DFT results

Q: What does PET-OMAD-S (machine-learned potential) give for Si2 Ta1 Zr1 in Pmm2 (remark: doubtful: it relaxed to a cell whose proportions differ from the given one's by over 8%)?
A: The lowest zone-center optical phonon frequency (negative if imaginary) is 146.3 1/cm.

Q: What does PBEsol give for B1 Ga1 P2 in P$\bar{4}$m2 (at 20 GPa)?
A: The a is 3.309 angstrom, the length of lattice vector c is 4.952 angstrom, the density is 4.363 g/cc, the average nearest-neighbor distance is 2.009 angstrom, the shortest Ga–neighbor distance in the first coordination shell is 2.203 angstrom and the maximum first-shell Ga–neighbour separation r$_{max}$ is 2.203 angstrom.